Computed values

[r2SCAN+U] Ca2LaMoO6 in P-1: DOS effective mass m_d* of the conduction band = 5.2 m_0, effective density of states in the conduction band at 300 K = 3e+20 per cm³, separation between the lowest conduction band and the next one of the same spin = 0.04 eV, effective mass of holes = 7.5 m_0, valence-band density-of-states effective mass = 9.9 m_0, effective density of states in the valence band at 300 K = 7.9e+20 per cm³
[r2SCAN meta-GGA] KBaGdWO6 in F-43m: ΔE_f = -2.9 eV/atom